Cd₂Hg₄SOTe₄ (space group C2)
functional: r²SCAN
crystal density: 7.356 g/cm^3
average nearest-neighbor distance: 2.572 Å
a-axis lattice constant: 6.281 Å
lattice parameter b: 18.12 Å
lattice parameter c: 6.289 Å
β (conventional cell): 90.16 °

LiMgGaO₃ (space group Imm2)
functional: r²SCAN
crystal density: 4.677 g/cm^3
average nearest-neighbor distance: 2.021 Å
a-axis lattice constant: 2.925 Å
lattice parameter b: 4.078 Å
lattice parameter c: 8.870 Å
mean bond length between the Ga site and its 6 nearest neighbours: 2.016 Å

La3TaO7 (space group C2221)
functional: r²SCAN
crystal density: 7.031 g/cm^3
average nearest-neighbor distance: 2.159 Å
a-axis lattice constant: 7.742 Å
lattice parameter b: 11.07 Å
lattice parameter c: 7.821 Å
mean first-shell distance at the La site: 2.492 Å

ZnSnBi₂ (space group R3m)
functional: r²SCAN
crystal density: 7.246 g/cm^3
average nearest-neighbor distance: 2.791 Å
a-axis lattice constant: 4.617 Å
lattice parameter c: 22.42 Å
mean bond length between the Bi site and its 4 nearest neighbours: 2.846 Å

Au4Ca4Bi3Sb (space group P-43m)
functional: r²SCAN
crystal density: 8.690 g/cm^3
average nearest-neighbor distance: 2.956 Å
a-axis lattice constant: 6.870 Å
mean bond length at the Bi site for 4-fold coordination: 2.995 Å
mean bond length at the Sb site for 4-fold coordination: 2.917 Å

Sn₄PbSe₅ (space group I4/m)
functional: PBEsol
crystal density: 6.686 g/cm^3
average nearest-neighbor distance: 2.962 Å
a-axis lattice constant: 9.457 Å
lattice parameter c: 5.982 Å
mean bond length between the Pb site and its 5 nearest neighbours: 3.019 Å

L21 TiCu₂Al, (110)-plane biaxial strain: +1%
functional: r²SCAN
crystal density: 6.189 g/cm^3
average nearest-neighbor distance: 2.585 Å
min. Cu–1NN distance: 2.582 Å
largest Cu–ligand distance in the first coordination shell: 2.620 Å
out-of-plane strain normal to (110): -0.668 %

Hf₃MoW₂N₆ (space group R32)
functional: r²SCAN
crystal density: 11.91 g/cm^3
average nearest-neighbor distance: 2.089 Å
a-axis lattice constant: 6.294 Å
lattice parameter c: 13.20 Å
mean bond length at the W site for 5-fold coordination: 2.110 Å
mean bond length at the Mo site for 5-fold coordination: 2.199 Å